Q: What does LAK ΔSCF on r2SCAN geometries give for a Ga atom (neighbours O at 1.81, 1.88, 1.90 and 2.25 Å; H at 1.66 Å; nearest metal Zn at 2.75 Å; 1.66 Å from the defect) at an O vacancy holding one H (charge -1; as H on metal; the missing O was bonded to 2 Ga and 1 Zn; nearest metals Zn at 1.7 Å, Ga at 1.9 Å, Zn at 2.5 Å, Zn at 3.0 Å and Ga at 3.1 Å) in amorphous oxide of Ga and Zn in the atomic ratio 1:1 (remark: not checked against measurements; a learned potential made the glass; metals trap two of the electrons; includes a lasting rearrangement of the glass; without the cell's charged background, about 0.2 eV higher per unit of positive charge)?
A: The core-level Ga 2p binding-energy shift (relative to its element's mean in the defect-free film) is -0.10 eV.

Q: What does LAK on r2SCAN geometries give for an In atom (bonded to 6 O at 2.08 to 2.41 Å) in amorphous oxide of In and Zn in the atomic ratio 5:1 (pristine structure from quench run 4) (remark: such values missed their lab check, which had only other elements; a learned potential made the glass; the sign means little, as η is near 1)?
A: The quadrupole coupling C_Q of ¹¹⁵In is 216 MHz.

Q: What does r²SCAN give for a He_i center in IrAl (space group Pm-3m) (most favorable position, He 1-fold coordinated by Al) (remark: the real crystal is probably full of vacancies, unlike this ideal one)?
A: The vibrational energy ħω of He in the fixed host (lowest of three modes) is 60 meV, the vibrational energy ħω of He in the fixed host (middle of three modes) is 60 meV and the vibrational energy ħω of He in the fixed host (highest of three modes) is 159 meV.

Task: estimate the r2SCAN molecular dynamics result for the recoil ejection of GeCl from the surface of Cl-passivated 2×1 Ge(100) surface with each dimer atom capped by a single Cl (0 K, 1.28 nm² cell, one trajectory: GeCl kicked as a whole with 10.4 eV, 50° from the outward normal at random open azimuth, Ge 2.03 Å below the topmost atom, 3 Ge-Ge bonds to the surface).
Answer: gain in potential energy (at 148.96 fs) 4.19 eV, gain in potential energy (at 174.03 fs) 4.73 eV, gain in potential energy (at 203.47 fs) 5.29 eV, gain in potential energy (at 243.37 fs) 4.89 eV and gain in potential energy (at 288.73 fs) 5.34 eV

Q: What does binary-encounter-Bethe (BEB) theory on Hartree-Fock orbitals with an ωB97M-V threshold give for gaseous CF3CH2I (name: 1,1,1-trifluoro-2-iodoethane) (remark: this method missed its lab check)?
A: The peak total electron-impact ionization cross section is 11.1 Å².

Task: estimate the r2SCAN on r2SCAN+rVV10 geometries result for a Cl atom (bonded to 3 Ta of the surface; one of 2 alike) of reacted BCl3 (split into BCl (on Ta) and 2 × Cl (on Ta)) on bare (110)-oriented tantalum surface (θ = 0.81 nm⁻²) (remark: other products may be lower).
Answer: Bader charge of Cl (ground state) -0.70 e, Bader charge of Cl (with the core hole, counting its charge) -0.15 e, adsorbate's gain of Bader electrons with the core hole (which overstates the charge transfer) 0.50 and range of the initial-state Cl 2p3/2 shifts over the like atoms (highest less lowest) 0.11 eV

Task: estimate the HSE06 + one-dimensional multiphonon theory result for a Cd_Sn center in rutile SnO2 (space group P42/mnm) (N↑ − N↓ equivalent to 2 μB at q = 0 and 1 μB at q = -1) (remark: the carrier changes its orbital on the way; from an extrapolated curve; other routes probably dominate; such values missed their lab check badly, and real capture can be far faster).
Answer: direct multiphonon capture cross-section at 300 K (electron capture at charge 0) 1.1e-21 cm², direct multiphonon capture cross-section at 150 K (electron capture at charge 0) 3e-22 cm², direct multiphonon capture cross-section at 450 K (electron capture at charge 0) 5.7e-21 cm², direct multiphonon capture coefficient at 300 K (electron capture at charge 0) 2.6e-14 cm³/s and activation energy of the capture cross-section near 300 K (electron capture at charge 0) 0.09 eV

Task: estimate the r2SCAN-D4//ωB97X-D3(BJ) result for the gas-phase ion-pair formation e⁻ + NiF(iPr-amd) → Ni(iPr-amd)⁺ + F⁻ + e⁻ (iPr-amd: N,N'-diisopropylacetamidinato) (remark: not checked against measurements).
Answer: thermochemical threshold energy at 0 K 7.95 eV

Q: What does LAK on r2SCAN geometries give for an O atom (bonded to 2 In and 1 Ga; 2.90 Å from the defect) at interstitial H (charge +1; as a hydroxyl; nearest metals Ga at 2.3 Å, In at 2.4 Å, Ga at 2.6 Å, In at 3.0 Å and In at 3.4 Å) in amorphous oxide of In and Ga in the atomic ratio 2:1 (remark: such values missed their lab check; a learned potential made the glass)?
A: The quadrupole coupling C_Q of ¹⁷O is 5.27 MHz.

Q: What does r2SCAN+rVV10 give for palladium at the coincidence interface joining Cu(111) to a graphene bilayer (one solute in every 0.66 nm², 12:13 surface cells coincident, 16.1° twist, graphene lattice strained by -1.5% and -1.5%) (remark: not checked against measurements; an idealized interface, with no sites tried inside the graphene)?
A: The segregation energy from a substitutional site in bulk Cu (negative if bound) (most stable site) is -0.23 eV.

Task: estimate the GGA-PBEsol result for the band of the O-C stretch of CH2 bonded to O and Ru (mixed with the wag of CH2 bonded to O and Ru; one mode per cell) at the reacting site after the step OMe* → H2C=O* + H* (earlier: OMe is adsorbed alone) on Ru(0001) with no preadsorbed species (in-plane cell area of 1.0 nm²) (remark: not checked against measurements; the product may have lower forms).
Answer: infrared intensity (per cell, field normal to the surface) 1.8 km/mol

Q: What does DD-RSH-CAM give for a Mo_i center in luzonite Ga0.75Al0.25As (space group P-43m) (ordered alloy) (remark: a lower state may be missing; this method missed its lab check on levels)?
A: The emission width at 300 K (electron capture at charge +1) is 0.22 eV.

Task: estimate the transition-state theory with Eckart tunneling on ωB97M-V//ωB97X-D3(BJ) result for the gas-phase protolysis Pt(MeCp)(CH3)3 + CH3SH → Pt(CH3S)(MeCp)(CH3)2 + CH4 (remark: this method missed its lab check on rates).
Answer: log10 of the reaction probability per collision (100 °C, high-pressure limit) -25.3, log10 of the reaction probability per collision (200 °C, high-pressure limit) -21.2, log10 of the reaction probability per collision (300 °C, high-pressure limit) -18.4 and log10 of the reaction probability per collision (400 °C, high-pressure limit) -16.5

Task: estimate the r2SCAN on HSE06 geometries result for Li on Ga's site next to interstitial H in wurtzite GaN (space group P63mc) (charge 0, spin 1/2, about Cs symmetry, nucleus: Ga with 4 N at 1.92 to 1.94 Å, 1.94 Å from the atom with the most spin, mean of 2 alike) (remark: the isotropic part lacks core polarization; in a test radical the isotropic part was over 25% off the all-electron value).
Answer: isotropic ⁶⁹Ga hyperfine coupling a -99.1 MHz and axial ⁶⁹Ga hyperfine coupling b (A∥ = a + 2b) 1.85 MHz

Task: estimate the ωB97M-V//r2SCAN+rVV10 result for NH2 adsorbed on fluorinated hexagonal La2O3(0001), with 15.0 F per nm² (coverage 0.83 per nm², intact) (remark: not checked against measurements; one of several forms of this termination; the surface is metastable, as it has a lower form).
Answer: adsorption energy (negative if bound) -0.75 eV

Task: estimate the ωB97X-D3(BJ) result for the transition state of the gas-phase silylation Rh(MeCp)(chd) + SiH4 → Rh(SiH3)(chd) + MeCpH (singlet path; MeCpH: 1-methylcyclopentadiene, chd: 1,3-cyclohexadiene).
Answer: Rh-C distance (breaking bond) 2.14 Å, Rh-C Mayer bond order (breaking bond) 1.03, H-Si distance (breaking bond) 2.23 Å, H-Si Mayer bond order (breaking bond) 0.16, Rh-Si distance (forming bond) 2.32 Å and Rh-Si Mayer bond order (forming bond) 0.83